Computed values

With HSE06 hybrid DFT, we obtain for BeCdSnGeP₄ in I-4 a density of 4.283 g cm⁻³, an avg. NN distance r_NN of 2.315 angstrom, a unit-cell parameter a of 5.502 angstrom, a c-axis lattice parameter of 11.18 angstrom and a mean distance d_avg of the 4 nearest atoms from the Ge site of 2.361 angstrom.
With r2SCAN meta-GGA, we obtain for barium nickel germanide (BaNiGe₃) in I4mm a density of 6.793 g cm⁻³, an avg. NN distance r_NN of 2.622 angstrom, a unit-cell parameter a of 4.467 angstrom, a c-axis lattice parameter of 10.14 angstrom and a mean distance d_avg of the 5 nearest atoms from the Ni site of 2.450 angstrom.
Calculations on the Mo-Co-Ni-Pt compound Mo₄Co₂NiPt in Pmm2 with r2SCAN meta-GGA yield a density of 11.71 g cm⁻³, an avg. NN distance r_NN of 2.609 angstrom, a unit-cell parameter a of 2.659 angstrom, a cell parameter along the b axis of 4.293 angstrom, a c-axis lattice parameter of 18.77 angstrom and a mean distance d_avg of the 12 nearest atoms from the Pt site of 2.703 angstrom.
Calculations on ZnAl2C in R-3m with r2SCAN meta-GGA yield a density of 3.729 g cm⁻³, an avg. NN distance r_NN of 2.172 angstrom, a unit-cell parameter a of 3.087 angstrom, a c-axis lattice parameter of 21.26 angstrom and a mean distance d_avg of the 2 nearest atoms from the Zn site of 2.517 angstrom.